Calculated properties

| formula | symmetry | functional | remark | compression modulus [GPa] | experimental value |
|---|---|---|---|---|---|
| ordered RuGe0.5Sn0.5 | P4/mmm | DFT (PBEsol) | - | 213 | - |
| RuRhGa2 | P4/mmm | PET-OMat-S (machine-learned potential) | - | 189 | - |
| InAlO3 | Cmc2_1 | rVV10 | - | 71 | - |
| CaLaZn3In | P3m1 | hybrid DFT (HSE06) | - | 43 | - |
| BaPb5Sr2Ta4O18 | P-6 | DFT (PBEsol) | - | 90 | - |
| MnCo3Ga4 | P4/mmm | DFT (PBEsol) | - | 179 | - |
| LaPdZnSi2 | I-4m2 | DFT (PBEsol) | - | 119 | - |
| PbSn2Te3 | P-3m1 | PET-OMAD-S (machine-learned potential) | - | 43 | - |
| MgPt3O6 | Cmmm | PET-OMAD-S (machine-learned potential) | - | 206 | - |
| MgHf3N | Pm-3m | DFT-LDA | - | 157 | - |
| RbKGaF5 | Pmmm | PET-MAD-S 1.6 (machine-learned potential) | - | 30 | - |
| Cs4AuIBrCl | P2/m | PET-MAD-S 1.6 (machine-learned potential) | - | 11 | - |
| Ti4IrRh | P4/mmm | hybrid DFT (HSE06) | - | 194 | - |
| BaRhAg2 | R-3m | DFT (PBEsol) | - | 57 | - |
| Ba2Br5 | Ibam | DFT (PBEsol) | - | 30 | - |
| Ca3BeN2O | P4/mmm | hybrid DFT (HSE06) | - | 98 | - |
| GaSbTeO6 | P312 | MACE-MPA-0 (machine-learned potential) | - | 66 | - |
| ZrWS4 | Cm | rVV10 | - | 49 | - |
| delafossite silver indium oxide | R-3m | DFT (PBEsol) | - | 124 | - |
| ZrNiSi | P4/nmm | MACE-MPA-0 (machine-learned potential) | - | 168 | - |
| W2Cr3Si | Amm2 | DFT (PBEsol) | - | 271 | - |
| nickel monoaluminide | P2_13 | PET-OMAD-S (machine-learned potential) | - | 153 | NiAl (Pm-3m): bulk modulus 166 GPa |
| Al2B4As5P | Cm | PET-OMat-S (machine-learned potential) | - | 96 | - |
| CoMn8 | I4/mmm | DFT (r2SCAN) | not the ground state; doubtful | 308 | - |